{"compound": "monoclinic CrSnO₄", "space_group": "#14", "system": "at 300 K", "method": "r2SCAN+U", "lattice contribution to the thermal conductivity along a within one grain of size 100 nm [W/mK]": 8.7, "lattice thermal conductivity κ_L of an individual 100 nm crystallite along the b axis [W/mK]": 8.5, "intragranular κ_lat along the c axis (grain size 100 nm) [W/mK]": 10}